cubic CsTaO3 by r²SCAN -> ρ 8.65 g/cm³, ΔE vs. competing phases 239 meV/atom, cohesive energy 6.05 eV atom⁻¹
SrPdPb [Pnma] by r²SCAN -> ρ 8.53 g/cm³, ΔE vs. competing phases -21 meV/atom, cohesive energy 3.58 eV atom⁻¹, D(E_F) 0.43 per eV per atom